DFT results

When an O atom (of a hydroxyl; neighbours In at 2.08 Å (which has 6 O), In at 2.13 Å (6 O), Zn at 2.15 Å (5 O); H at 1.005 Å; 1.01 Å from the defect) at interstitial H (charge +1; as a hydroxyl; nearest metals In at 2.5 Å, Ga at 2.5 Å, In at 2.6 Å, In at 2.7 Å and Zn at 2.8 Å) in a-In–Ga–Zn–O with cation ratio In:Ga:Zn = 3:1:2 is calculated with r2SCAN (remark: not checked against measurements; a learned potential made the glass; without the cell's charged background, about 0.2 eV higher per unit of positive charge; with the core hole its sign may differ), the O 1s BE shift (initial state only) vs. mean O BE of the defect-free film is 0.54 eV and the initial-state contribution to the O 1s binding energy shift, referenced to the same atom with no defect present is 0.99 eV.
We ran HSE06 on r2SCAN geometries on an In atom (bonded to 6 O; 3.41 Å from the defect) at interstitial H (charge +1; as a hydroxyl; nearest metals In at 2.6 Å, In at 2.6 Å, In at 3.0 Å, In at 3.4 Å and In at 3.4 Å) in amorphous In-Ga-O with In:Ga = 1:1 (remark: such values missed their lab check, which had only other elements; a learned potential made the glass) and found that its ¹¹⁵In nuclear quadrupole coupling constant (C_Q) is 251 MHz.
We ran RPBE//r2SCAN+rVV10 on the etch step (*Ge)(*GeH)Ge(OH)2 + H2O(g) + H2O(g) → (*GeH)Ge(OH)3 + *GeH + H2O(g) (H2O breaking the Ge-Ge back bond, with a second H2O as the proton's relay; once the site has reacted with 1 H2O) on Ge(110) surface with each topmost Ge atom bonded to one H atom (cell area 1.36 nm²) (remark: not checked against measurements) and found that its coadsorption energy E<sub>coads</sub> of both reactant molecules (negative = bound) is -0.42 eV, its relative energy of the separated products (separated reactants = 0) is -0.44 eV, its reaction energy before product desorption (relative to isolated reactants) is -0.28 eV and its desorption energy E<sub>des</sub> of the volatile product is -0.16 eV.
When a substitutional Ta impurity at the Ga site in CuAu-type InGaAs<sub>2</sub> (μ<sub>tot</sub>(q = +2) = 0 μB, μ<sub>tot</sub>(q = +1) = 1 μB) is calculated with DD-r2SCAN (remark: such values missed their lab check), the FWHM at 0 K of the luminescence from electron capture by a centre of charge +2 is 0.12 eV.
When the In–F complex (In<sub>Ga</sub>–F<sub>N</sub>) in wurtzite GaN [P6<sub>3</sub>mc] (charge +1, spin 1/2, about Cs symmetry, nucleus: N with 3 Ga at 1.92 Å and 1 In at 2.12 Å, 2.12 Å from the atom with the most spin) is calculated with HSE06 (remark: this charge is never the stable one), the smallest-magnitude principal value of the ¹⁴N hyperfine tensor is 22.6 MHz, the ¹⁴N HFC principal value A<sub>ii</sub> (second largest in magnitude) is 22.8 MHz, the principal ¹⁴N hyperfine coupling constant of largest magnitude is 34.8 MHz and the core spin-polarisation contribution to the ¹⁴N Fermi contact term is -3.67 MHz.
When a wurtzite-type Zn<sub>0.67</sub>Mg<sub>0.33</sub>O(0001) capacitor with Hf-terminated HfN(111) electrodes at zero bias (film 8 cation layers thick, zigzag-chain ordering of the rarer cation, NaCl-type HfN coherently strained to the film, monodomain, layers numbered from the interface at the tail of P) is calculated with r2SCAN+rVV10 (remark: not checked against measurements; an interface reacted), the out-of-plane polar off-centering of cations relative to anions in cation plane 7 is 0.64 Å and the out-of-plane polar off-centering of cations relative to anions in cation plane 8 is -2.01 Å.
We ran r2SCAN+rVV10 with HSE06 band edges on interstitial Li in zinc-blende GaSb [F-43m] (remark: a lower state may be missing) and found that its maximum stable charge state is 1 e and its lowest stable charge state is 0.00 e.
We ran r2SCAN+rVV10 on an Au(001) top electrode / P4mm BaTiO<sub>3</sub>(001) / SrO-terminated SrRuO<sub>3</sub>(001) bottom electrode stack under short-circuit conditions (17 cation planes thick, ending in TiO2, cubic perovskite SrRuO3 and fcc Au strained to fit the film, abrupt single-domain model, polarized away from the top interface, reached by spontaneous reversal from the opposite polarity, planes counted from the interface that the polarization points away from) (remark: not checked against measurements) and found that its mean cation Bader charge q<sub>Bader</sub> in cation plane 7 is 2.30 e, its mean cation Bader charge q<sub>Bader</sub> in cation plane 8 is 1.56 e, its mean cation Bader charge q<sub>Bader</sub> in cation plane 9 is 2.30 e, its mean cation Bader charge q<sub>Bader</sub> in cation plane 10 is 1.56 e, its mean cation Bader charge q<sub>Bader</sub> in cation plane 11 is 2.30 e and its mean cation Bader charge q<sub>Bader</sub> in cation plane 12 is 1.56 e.
We ran ωB97M-V/SMD//B3LYP-D4 on acid hydrolysis of the Ti–O bond in the TiO<sub>2</sub> cluster model Ti(OH)<sub>3</sub>-OTi(OH)<sub>3</sub> by aqueous H<sub>3</sub>O⁺ (microsolvated by 4 additional H2O, c(etchant) = 1 mol/L, bond hydrolysis) (remark: this method missed its lab check; the change with temperature is unreliable; the metal has fewer neighbors than in many solids, so may react far more easily than its film; the metal may hold too few waters; ωB97M-V's barriers on metals are below measured ones; forms with a further bridge, which can be much lower, were left out) and found that its Gibbs energy of activation at 80 °C taken as the largest increase from the reactants or any preceding minimum is 51.6 kJ mol⁻¹, its log10 of the pseudo-first-order Eyring rate constant per bond in s⁻¹ at 80 °C and 1 mol/L etchant is 5.2, its Gibbs energy of activation at 160 °C taken as the largest increase from the reactants or any preceding minimum is 52.4 kJ mol⁻¹ and its log10 of the pseudo-first-order Eyring rate constant per bond in s⁻¹ at 160 °C and 1 mol/L etchant is 6.6.
When the recoil ejection of HfBr from the surface of initially bare amorphous HfO2, then modified (O replaced by 2 Br: 2.5 per nm²) (kick along the outward normal to the group HfBr as a whole with ligands that it shared with its neighbours, which has 3 Hf-O, 3 Hf-Br and 1 Br-Hf bonds to the surface and whose Hf lies 1.62 Å below the highest atom, 1.19 nm² cell at 0 K) is calculated with r2SCAN (remark: a learned potential made the glass), the avg. Bader charge (bonded Br neighbors, pre-kick) is -0.63 e, the avg. Bader charge (bonded Hf neighbors, pre-kick) is 2.60 e and the avg. Bader charge (bonded O neighbors, pre-kick) is -1.30 e.
When a Zn atom (bonded to 4 O; 2.34 Å from the defect) at interstitial H (charge +1; as a hydroxyl; nearest metals Zn at 2.3 Å, Zn at 2.4 Å, Ga at 2.6 Å, Zn at 2.7 Å and Zn at 3.1 Å) in amorphous Ga-Zn-O with Ga:Zn = 1:2 is calculated with r2SCAN (remark: such values missed their lab check; a learned potential made the glass; includes a lasting rearrangement of the glass), the C_Q(⁶⁷Zn) is 21.1 MHz and the asymmetry η<sub>Q</sub> of the quadrupole coupling tensor is 0.79.
We ran RPBE//rev-vdW-DF2 on CH<sub>3</sub>CH<sub>2</sub>CH<sub>2</sub>CH<sub>3</sub> adsorbate on Al/Cu-terminated θ-phase CuAl<sub>2</sub>(101) (remark: the same calculation in rev-vdW-DF2 missed its lab check) and found that its adsorbate binding energy (negative = attractive) is 0.18 eV and its reaction energy of formation from gaseous CH<sub>4</sub> and gaseous H<sub>2</sub> is 2.56 eV.
When H-free amorphous silicon oxycarbide (9% C) with one extra Co atom (total charge +1, E<sub>F</sub> halfway between the band edges, sample mean over cells with the metal at each cell's lowest-energy site) is calculated with DD-PBE0 on r2SCAN geometries (remark: not checked against measurements; the glass is a bond-switching model), the solution energy relative to an isolated Co atom is -1.52 eV.
When a bilayer of GaSe-type Ga2SSe (S-Ga-Ga-Se from the bottom) on SnS2 sliding from AbC AccA to AbC BaaB stacking (registry given bottom first, anions in caps, strained to a shared lattice constant a) is calculated with LDA (remark: not checked against measurements), the peak interlayer shear stress out of AbC AccA stacking is 351 MPa.
We ran r2SCAN on r2SCAN+rVV10 geometries on the reaction Si-H + HCl → Si-Cl + H2 of one molecule with one Si-H bond in silicon-rich hydrogenated amorphous silicon nitride (SiN:H) with 13% H (modelled as Si52N56H16) (at one 1.5 Å bond picked for a low transition state and for a low product, with the attacked Si bonded to 1 H, 2 N and 1 Si, and the leaving H to 1 Si) (remark: the same calculation in r2SCAN+rVV10 missed its lab check on reaction energies; the glass is a bond-switching model) and found that its reaction energy (relative to the gas-phase molecule and pristine glass, by-product in the gas phase, negative if exothermic) is -1.09 eV.
We ran r2SCAN ΔSCF on HSE06 geometries on an added N atom (bonded to 1 Ga at 1.87 Å, 2 In at 2.09 to 2.11 Å and 1 Zn at 2.18 Å; 1.3 Å into the amorphous InGaZnO4 from the interface) at an O vacancy with added N (charge -1; 1.3 Å into the amorphous InGaZnO4 from the interface) in a stack of amorphous InGaZnO<sub>4</sub> capped with amorphous SiO<sub>2</sub> (remark: atoms' shifts narrowly missed their lab check; one small model of the interface) and found that its N 1s core-electron binding energy (CEBE) relative to E<sub>v</sub> of amorphous InGaZnO<sub>4</sub>, after one-point calibration to experiment is 394.15 eV.
We ran harmonic transition-state theory on r2SCAN+rVV10//rev-vdW-DF2 on the reaction Si3H8* + F* → SiH3SiH2SiH2* + HF* on Si-terminated PtSi(011) (axes b < a < c) precovered with 5.1 F per nm² (supercell area of 1.58 nm²) (remark: the same calculation in rev-vdW-DF2 missed its lab check on clean surfaces' barriers) and found that its log10(k<sub>rev</sub>/s⁻¹) at 300 °C, per site at unit coverages is -0.9.
When (Sr, Ta)-codoped t-HfO<sub>2</sub> (P42/nmc) with dopants on 3.12% and 6.25% of cation sites, respectively (zero pressure, one Hf<sub>29</sub>Ta<sub>2</sub>SrO<sub>64</sub> SQS) is calculated with r2SCAN+rVV10 (remark: the tetragonal cell is distorted, and is tetragonal only on average), the V/N<sub>cation</sub> is 33.26 Å³.
When *PF<sub>3</sub> → *PF<sub>2</sub> + *F on Mo<sub>5</sub>Si<sub>3</sub>(110) (Si-terminated) is calculated with harmonic transition-state theory on r2SCAN+rVV10//rev-vdW-DF2 (remark: the same calculation in rev-vdW-DF2 missed its lab check on barriers), the base-10 logarithm of the forward reaction rate constant in s⁻¹ at 200 °C is 2.8, the base-10 logarithm of the forward reaction rate constant in s⁻¹ at 300 °C is 4.5, the base-10 logarithm of the forward reaction rate constant in s⁻¹ at 400 °C is 5.7, the log10(k<sub>rev</sub>/s⁻¹) at 300 °C, per site at unit coverages is -4.6 and the reactive sticking coefficient at 300 °C (log10) is -0.2.
We ran r2SCAN on the N–Cl complex (N<sub>Se</sub>–Cl<sub>Se</sub>) in zincblende ZnSe (charge 0, Cs symmetry, atom: the defect's N, with 4 Zn as neighbours) and found that its single-atom spring constant k<sub>max</sub> along the stiffest direction with all other atoms clamped is 16.6 eV/Å², its on-site IFC (intermediate axis, other atoms fixed) is 14.1 eV/Å² and its self-force constant along the softest principal axis with the rest of the lattice frozen is 12.5 eV/Å².
When the reaction SiH4 → SiH3* + H* (dissociative adsorption) on clean nickel (111) surface (0.83 nm² supercell) is calculated with r2SCAN+rVV10, the zero-point vibrational contribution to the energy of reaction, with the separated reactants as the zero of energy and the product as the final state is -0.03 eV.
When W(110), with half a layer of O in threefold hollows (2×1), after adsorbing 3.5 F per nm² (1.13 nm² cell) is calculated with rev-vdW-DF2//r2SCAN+rVV10 (remark: r2SCAN+rVV10 missed its lab check on level shifts), the electronic work function is 5.62 eV and the shift in work function (ΔΦ) caused by the surface modification is 0.35 eV.
We ran RPBE//rev-vdW-DF2 on the reaction SiHCl<sub>3</sub>* → SiHCl<sub>2</sub>* + Cl* on Si-terminated MnP-type RhSi(011) (axes b < a < c) precovered with 12.6 Si per nm² (supercell area of 1.58 nm²) (remark: not checked against measurements; the surface itself rearranges; the search may have missed a lower arrangement of the layer) and found that its ΔE<sub>rxn</sub> (species adsorbed separately) is -0.74 eV.
When a Ga atom (with a share of the trapped electrons; neighbours O at 1.87, 1.89 and 1.93 Å; nearest metal In at 2.69 Å; 1.6 Å from the defect) at an O vacancy (charge 0; the missing O was bonded to 1 In and 2 Ga; nearest metals Ga at 1.6 Å, In at 1.7 Å, Ga at 2.8 Å, Ga at 3.2 Å and Ga at 3.6 Å) in a-In–Ga–Zn–O with cation ratio In:Ga:Zn = 2:3:1 is calculated with HSE06 ΔSCF on r2SCAN geometries (remark: not checked against measurements; a learned potential made the glass; includes a lasting rearrangement of the glass), the ΔE<sub>B</sub>(Ga 2p) with respect to the pristine-film Ga average is -0.28 eV.